- CoZn2Si (space group P2_1, #4): r2SCAN average volume per atom 12.6 Å³/atom
- ScTaN2 (space group P6_3/mmc, #194): r2SCAN density ρ 9.83 g/cm3, energy relative to the most stable decomposition products -77 meV per atom, atomisation energy per atom 7.26 eV per atom, density of states at the Fermi level 0.01 per eV per atom